First-principles data

compound & space group & theory & remark & result \\
\hline
K2CuTaSe4 & Fddd & r2SCAN+rVV10 & - & Vzz(K) 0.49 ×10²¹ V/m²; quadrupole asymmetry parameter for potassium 0.61; magnitude of CQ(K) 0.718 MHz; highest-frequency K NQR line 0.381 MHz; Vzz(Cu) -1.33 ×10²¹ V/m²; quadrupole asymmetry parameter for copper 0.51 \\
AcCoC2 & Amm2 & r²SCAN & - & absolute local spin moment on Co including SOC 0.18 μB \\
C18H22N4O6 & P-1 & r2SCAN+rVV10 & - & hole effective mass along [1−10] 12 m_0 \\
Zn3PdHf4 & P4/mmm & r²SCAN & metallic, and in good metals electrons carry most of the heat & ratio of bulk modulus to shear modulus 3.20; P-wave velocity VP 3.98 km s⁻¹; shear wave velocity 1.87 km s⁻¹; average sound speed v_avg 2.10 km s⁻¹; θ_Debye 240 K; minimum phonon thermal conductivity 0.63 W/m-K \\
CH5N5O6PbS & P-1 & r2SCAN+rVV10 & - & number of 6s electrons per lead atom in filled states 1.9; mean energy of the filled lead 6s states measured from the valence band edge -5.72 eV; number of 6p electrons per lead atom in filled states 1.1; mean energy of the filled lead 6p states measured from the valence band edge -3.31 eV; number of 2p electrons per carbon atom in filled states 1.9; mean energy of the filled carbon 2p states measured from the valence band edge -5.84 eV \\
AgPd5Mg4 & P4/mmm & r²SCAN & - & worst-axis resistivity scaling figure of merit ρ0 × λ 19.9 ×10⁻¹⁶ Ω m² \\
ZnNi4Y2P3 & P-4m2 & r²SCAN & - & average interband dielectric loss factor ε″ over the 800–2500 nm band 27 \\
LaTlP2Se6 & P2_1/c & r2SCAN+rVV10 shifted to the HSE06 gap & - & long-wavelength refractive index 2.72; high-frequency dielectric constant 7.43; RI at 589 nm 2.98; long-wavelength Δn 0.149; Δn at 589 nm 0.174; photon energy hν at the 1 per micron onset of direct absorption 2.73 eV \\
Al2W3O12 & Pbcn & r²SCAN & - & dE_g/dP 30.5 meV/GPa; calculated slope of Eg versus the natural logarithm of volume -1.61 eV; bulk modulus of elasticity 52.9 GPa \\
FeBiSr2O5 & Cmc2_1 & r2SCAN+U & - & conduction-band effective mass along b 21 m_0; electron mass parallel to the a-axis 30 m_0; effective electron mass in the c direction 34 m_0 \\
Zn5AuAg4 & P4/mmm & r²SCAN & - & nearest-neighbour Au–Zn distance 2.71 angstrom; nearest-neighbour Ag–Zn distance 2.72 angstrom \\
C32H28Br2N8O2 & P-1 & r2SCAN+rVV10 & - & hole mass 2° off [1−1−1] 10 m_0; hole mass 2° off [01−1] 45 m_0 \\
Sn4Pd3MgCa2 & P-4m2 & r²SCAN & - & number of 4d electrons per palladium atom in filled states 9.4; Pd 4d-band center vs. EF (occupied states) -3.27 eV; number of 5s electrons per tin atom in filled states 1.5; Sn 5s-band center vs. EF (occupied states) -7.50 eV; number of 5p electrons per tin atom in filled states 3.2; Sn 5p-band center vs. EF (occupied states) -2.62 eV \\
Al12Ru4Dy3 & P6_3/mmc & r²SCAN & - & number of 5d electrons per dysprosium atom in filled states 2.3; Dy 5d-band center vs. EF (occupied states) -2.30 eV; number of 4d electrons per ruthenium atom in filled states 7.7; Ru 4d-band center vs. EF (occupied states) -2.33 eV; number of 3p electrons per aluminum atom in filled states 2.1; Al 3p-band center vs. EF (occupied states) -3.43 eV \\
hafnium selenite & R3 & r2SCAN+rVV10 & - & density of states effective mass for electrons 5.5 m_0; effective density of states in the conduction band at 300 K 3.2e+20 cm⁻³; CB1–CB2 separation 0.31 eV; mh 1.5 m_0; hole density-of-states effective mass 1.5 m_0; VB effective density of states at 300 K 4.5e+19 cm⁻³ \\
C28H36S2 & P-1 & r2SCAN+rVV10 & - & volume 8 Å3/atom \\